Simulation summary

Task: estimate the r2SCAN+U+rVV10 shifted to the HSE06 gap result for KTiVBr6 in C2/c.
Answer: refractive index extrapolated to infinite wavelength 1.87, electronic dielectric constant 3.49, refractive index n (λ = 589 nm) 2.00, double refraction at long wavelengths 0.055, optical birefringence at 589 nm 0.145 and energy at which direct absorption first reaches 1 per micrometre 2.21 eV

Q: What does r2SCAN+rVV10 shifted to the HSE06 gap give for CsTlHgBr6 in P312?
A: The refractive index extrapolated to infinite wavelength is 1.92, the electronic dielectric constant is 3.69, the refractive index n (λ = 589 nm) is 2.02, the double refraction at long wavelengths is 0.022, the optical birefringence at 589 nm is 0.039 and the energy at which direct absorption first reaches 1 per micrometre is 2.81 eV.

Q: What does r2SCAN shifted to the HSE06 gap give for Ce6CdSi2S14 in P3?
A: The refractive index extrapolated to infinite wavelength is 2.36, the electronic dielectric constant is 5.55, the refractive index n (λ = 589 nm) is 2.45, the double refraction at long wavelengths is 0.014, the optical birefringence at 589 nm is 0.025 and the energy at which direct absorption first reaches 1 per micrometre is 2.76 eV.

Q: What does r2SCAN+rVV10 shifted to the HSE06 gap give for Rb2Cd3Cl8 in C2/m?
A: The refractive index extrapolated to infinite wavelength is 1.69, the electronic dielectric constant is 2.84, the refractive index n (λ = 589 nm) is 1.71, the double refraction at long wavelengths is 0.009, the optical birefringence at 589 nm is 0.010 and the Abbe value is 40.

Q: What does r2SCAN+rVV10 shifted to the HSE06 gap give for Br3 Pa1 in P-1, no. 2?
A: The refractive index extrapolated to infinite wavelength is 2.28, the electronic dielectric constant is 5.18, the refractive index n (λ = 589 nm) is 1.98, the double refraction at long wavelengths is 0.461, the optical birefringence at 589 nm is 0.451 and the energy at which direct absorption first reaches 1 per micrometre is 1.09 eV.

Task: estimate the r2SCAN+rVV10 shifted to the HSE06 gap result for Ba2 I1 O2 S1 Sb1 in P2₁/m, no. 11.
Answer: refractive index extrapolated to infinite wavelength 2.10, electronic dielectric constant 4.42, refractive index n (λ = 589 nm) 2.18, double refraction at long wavelengths 0.190, optical birefringence at 589 nm 0.230 and Abbe value 19

Q: What does r2SCAN shifted to the HSE06 gap give for NaBiS2 in R-3m?
A: The refractive index extrapolated to infinite wavelength is 2.87, the electronic dielectric constant is 8.22, the refractive index n (λ = 589 nm) is 3.22, the double refraction at long wavelengths is 0.225, the optical birefringence at 589 nm is 0.326 and the energy at which direct absorption first reaches 1 per micrometre is 2.56 eV.

Q: What does r2SCAN shifted to the HSE06 gap + SOC give for S6 Sn2 Sr1 U1 in R3, no. 146?
A: The refractive index extrapolated to infinite wavelength is 3.14, the electronic dielectric constant is 9.87, the refractive index n (λ = 589 nm) is 2.79, the double refraction at long wavelengths is 0.372, the optical birefringence at 589 nm is 0.189 and the energy at which direct absorption first reaches 1 per micrometre is 1.30 eV.

Task: estimate the r2SCAN shifted to the HSE06 gap result for RaH2 in P63/mmc.
Answer: refractive index extrapolated to infinite wavelength 2.06, electronic dielectric constant 4.23, refractive index n (λ = 589 nm) 2.14, double refraction at long wavelengths 0.043, optical birefringence at 589 nm 0.048 and Abbe value 16

Q: What does r2SCAN shifted to the HSE06 gap give for Mn1 S2 Sc2 Se2 in Cm, no. 8?
A: The refractive index extrapolated to infinite wavelength is 2.76, the electronic dielectric constant is 7.60, the refractive index n (λ = 589 nm) is 3.20, the double refraction at long wavelengths is 0.075, the optical birefringence at 589 nm is 0.263 and the energy at which direct absorption first reaches 1 per micrometre is 2.10 eV.

Task: estimate the r2SCAN+rVV10 shifted to the HSE06 gap result for Ac1 O1 S2 Sb1 in P4/nmm, no. 129.
Answer: refractive index extrapolated to infinite wavelength 4.19, electronic dielectric constant 17.6, double refraction at long wavelengths 2.067, optical birefringence at 589 nm 0.713, energy at which direct absorption first reaches 1 per micrometre 0.67 eV and calculated absorption threshold measured from the band-gap energy 0.00 eV

Task: estimate the r2SCAN shifted to the HSE06 gap result for HgThF6 in Fm-3m.
Answer: refractive index extrapolated to infinite wavelength 1.43, electronic dielectric constant 2.05, refractive index n (λ = 589 nm) 1.44, Abbe value 58, energy at which direct absorption first reaches 1 per micrometre 6.21 eV and calculated absorption threshold measured from the band-gap energy 0.51 eV

Task: estimate the r2SCAN+rVV10 shifted to the HSE06 gap result for At1 Ba2 F1 O1 in C2/m, no. 12.
Answer: refractive index extrapolated to infinite wavelength 1.91, electronic dielectric constant 3.66, refractive index n (λ = 589 nm) 1.96, double refraction at long wavelengths 0.042, optical birefringence at 589 nm 0.051 and Abbe value 25

Q: What does r2SCAN+rVV10 shifted to the HSE06 gap give for C₁₀H₈N₂O₂ in C2/c, no. 15?
A: The refractive index extrapolated to infinite wavelength is 1.94, the electronic dielectric constant is 3.75, the refractive index n (λ = 589 nm) is 2.03, the double refraction at long wavelengths is 0.377, the optical birefringence at 589 nm is 0.428 and the Abbe value is 13.

Q: What does r2SCAN shifted to the HSE06 gap give for Ga4 O7 Sr1 in Pmn2₁, no. 31?
A: The refractive index extrapolated to infinite wavelength is 1.73, the electronic dielectric constant is 3.01, the refractive index n (λ = 589 nm) is 1.76, the double refraction at long wavelengths is 0.022, the optical birefringence at 589 nm is 0.022 and the Abbe value is 39.

Q: What does r2SCAN+U+rVV10 shifted to the HSE06 gap give for Cl6 Fe1 Hf1 in C2/c, no. 15?
A: The refractive index extrapolated to infinite wavelength is 1.90, the electronic dielectric constant is 3.62, the refractive index n (λ = 589 nm) is 1.95, the double refraction at long wavelengths is 0.036, the optical birefringence at 589 nm is 0.043 and the Abbe value is 26.